First-principles data

compound, space group, system, theory, remark, result
ordered Hf0.5Zr0.5O2, "Pc, No. 7", "V_O–V_O pair, on the O site with 2 Hf + 2 Zr neighbours at a mean 2.19 Å and the O site with 2 Hf + 2 Zr neighbours at a mean 2.19 Å, net spin 0 μB at charge 0 and 1 μB at charge -1, in a metastable form at charge 0", DD-r2SCAN, "one charge is never the lowest (negative U); from an extrapolated curve; such barriers missed their lab check, and real ones can be far lower", "Eb,n (classical, CC diagram, q = 0 before capture) 0.04 eV"
monoclinic HfO2, P21/c, "vacancy of O next to interstitial H, on the O site with 3 Hf neighbours at a mean 2.08 Å, net spin 1 μB at charge +2 and 0 μB at charge +1, in a metastable form at charge +1", DD-r2SCAN, "one charge is never the lowest (negative U); the pair isn't bound at some charges; such barriers missed their lab check, and real ones can be far lower", "Eb,n (classical, CC diagram, q = +2 before capture) 0.34 eV; Marcus activation energy for electron capture by the defect in charge state +2 0.25 eV"